Ti3AlC2 MAX phase, substitutional magnesium impurity at the titanium site (6-fold site), sublattice concentration 1/24 by DFT-LDA (remark: doubtful: it includes the strain energy of another functional's geometry) => substitution energy 4.3 eV
Ga3P2As (P3m1), substitutional indium impurity at the gallium site (site 2 of 6), sublattice concentration 1/24 by r2SCAN meta-GGA => substitution energy 0.4 eV
SrLaAuSTe2 (Cmcm), Na substituting for Sr, 1 in 6 by HSE06 hybrid DFT (remark: doubtful: it includes the strain energy of another functional's geometry) => substitution energy 2.9 eV
CaMgGe (P4/nmm), substitutional arsenic impurity at the germanium site, sublattice concentration 1/8 by r2SCAN+D3(BJ) => substitution energy -0.6 eV
NbRu2Pt (P4/mmm), substitutional tantalum impurity at the niobium site, sublattice concentration 1/8 by HSE06 hybrid DFT => substitution energy -0.3 eV
Ti4ZnInO2 (P-6m2), substitutional tin impurity at the titanium site (site 1 of 2), sublattice concentration 1/16 by HSE06 hybrid DFT => substitution energy 2.0 eV
Mg2RhGa (P63/mmc), Si substituting for Ga, 1 in 8 by r2SCAN+SOC (remark: doubtful: it includes the strain energy of another functional's geometry) => substitution energy -0.3 eV
wurtzite GaAs, substitutional antimony impurity at the gallium site, sublattice concentration 1/18 by HSE06 hybrid DFT (remark: doubtful: it includes the strain energy of another functional's geometry) => substitution energy 2.8 eV
Cs2PdH2 (I4/mmm), substitutional strontium impurity at the cesium site, sublattice concentration 1/10 by HSE06 hybrid DFT => substitution energy -0.1 eV
Ca3SiO (Imma), substitutional sulfur impurity at the oxygen site, sublattice concentration 1/6 by HSE06 hybrid DFT (remark: doubtful: it includes the strain energy of another functional's geometry) => substitution energy 3.3 eV
Si2GeSn (Ama2), substitutional carbon impurity at the germanium site, sublattice concentration 1/8 by r2SCAN meta-GGA => substitution energy 2.0 eV
corundum-type Ti2O3, substitutional aluminum impurity at the titanium site, sublattice concentration 1/16 by DFT (PBEsol) => substitution energy 0.5 eV